At the MGGAC level, the (101) surface of CaPb [P4/mmm] (11.2 Å thick) shows a computed band-gap energy of 0.00 eV. At the HSEsol level, the (11-20) surface of Cr2GaN [R3m] (8.5 Å thick) shows a computed band-gap energy of 0.00 eV. At the PBEsol+D3(BJ) level, Hg3Se2Te3Zn2 [Cm] shows a computed band-gap energy of 0.00 eV. According to HISS, Ru2V5 [C2/m] has a computed band-gap energy of 0.00 eV. According to SCAN+rVV10, Mg2Sc2Cu [I4/mmm] has a computed band-gap energy of 0.00 eV. According to HSE, the (100) surface of NbRu2Ta2W [Cmmm] (8.9 Å thick) has a computed band-gap energy of 0.00 eV. At the GGA-PBEsol level, Ag2K2S4Zr [C222] shows a computed band-gap energy of 1.82 eV. At the HISS+SOC level, LaNiP2Sc [P6_3mc] (remark: doubtful: the gap is so narrow that the bands may be crossed or inverted) shows a computed band-gap energy of 0.14 eV.